First-principles data

Calculations on an In atom (bonded to 5 O; to 6 O without the defect; 2.61 Å from the defect) at an O vacancy holding one H (charge -1; as H on metal; the missing O was bonded to 2 In, 1 Ga and 1 Zn; nearest metals Zn at 2.1 Å, Ga at 2.2 Å, In at 2.6 Å, Ga at 3.2 Å and In at 3.2 Å) in amorphous InGaZnO4 with a low mass density of 4.75 g cm⁻³ with r2SCAN (remark: not checked against measurements; a learned potential made the glass; it may ionize in a larger cell; metals trap two of the electrons, and in HSE06 such forms are almost never as stable as charge +1; includes a lasting rearrangement of the glass; without the cell's charged background, about 0.2 eV higher per unit of positive charge; with the core hole its sign may differ) yield an In 1s BE shift (initial state only) vs. mean In BE of the defect-free film of 0.01 eV and a defect-induced initial-state shift in the In 1s binding energy of the same atom of 0.22 eV.